Calculated properties

Formula  Case  Method  Remark  Result
elementary step CH$_3$Br* + * → CH$_3$* + Br* on W(110)  -  harmonic transition-state theory on optB88-vdW//rev-vdW-DF2  the same calculation in rev-vdW-DF2 missed its lab check on barriers  200 °C forward rate constant, log10(k/s⁻¹) 10.7; 300 °C forward rate constant, log10(k/s⁻¹) 11.2; 400 °C forward rate constant, log10(k/s⁻¹) 11.5; 300 °C reverse rate constant per site at unit coverages, log10(k/s⁻¹) -8.2; log10 of the probability of reaction per surface impingement from the gas at 300 °C 0.0
SnO$_2$ glass  one Ne atom, at one cell's bottleneck, in a ring of 5 Sn and 5 O atoms, centred 1.64 Å from the nearest atom of the undisturbed glass, closest contact Ne to O 2.19 Å, at the transition state  r2SCAN+rVV10  a learned potential made the glass  ω$_{harm}$ of the guest (highest mode, fixed host) 470 1/cm; 2nd highest guest harmonic frequency in the frozen-host approximation 320 1/cm
clean (-111) surface of monoclinic HfO$_2$  one impact of a neutral 25 eV C atom, incidence along the normal, b = 1.69 Å to O at the top and b = 0.10 Å to Hf at depth 0.9 Å below the top, aimed 0.1 Å from the highest Hf atom, slab at 0 K, when the force on the projectile is greatest  PBEsol on r2SCAN geometries  not checked against measurements; one trajectory, not a mean  system potential energy measured from that of the unperturbed target and the free projectile 21.07 eV
V_O + F near the interface of a-SiO$_2$ on a-InGaZnO$_4$  0.7 Å from interface 2 on the amorphous InGaZnO$_4$ side  HSE06  one site in one model; a lower structure may be missing; not checked against measurements  binding energy (positive if bound) relative to interstitial F 3.8 Å into the amorphous SiO$_2$, Fermi level at the VBM of amorphous InGaZnO$_4$ 2.26 eV